Crystal	Symmetry	Case	Theory	Remark	Result
Ga3B2As5	No. 44	-	rVV10	doubtful: it includes the strain energy of another functional's geometry	heat of formation -0.03 eV atom⁻¹
Mg3VO4	No. 13	biaxial ε∥ = -3.6%, (100) plane	PBEsol	-	lowest optical phonon frequency at Γ (imaginary shown as negative) 121.7 cm^-1
SrSc2HfO6	No. 164	-	PBEsol	doubtful	average κL at 300 K 4.050 W/m-K; lattice thermal conductivity perpendicular to the c axis at 300 K 4.547 W/m-K; lattice thermal conductivity in the c direction at 300 K 3.056 W/m-K; lattice thermal conductivity (κxx + κyy + κzz)/3 at 300 K with one isotope per element 4.054 W/m-K
CaSnSe2	R-3m	-	PBEsol	-	conduction-band effective mass 0.19 mₑ